Task: estimate the r2SCAN result for the a fault with a vector of about [0.67 -0.33 0.16], which began as the Al-rich antiphase boundary on (1 1 1) with displacement vector 1/2[1 -1 1] in CsCl-type IrAl (remark: not checked against measurements; it slid to another displacement vector as it relaxed).
Answer: APB energy, Al-rich limit (μ_Al of elemental Al) -0.226 J/m^2